DFT results

* ordered AgIn0.5Ga0.5Te2 [I-4, No. 82]: r2SCAN+rVV10 distance to the convex hull 2 meV/atom, cohesive energy 3.07 eV/atom, D_calc 5.95 g/cm³, spin-orbit-corrected formation energy per atom -0.305 eV/atom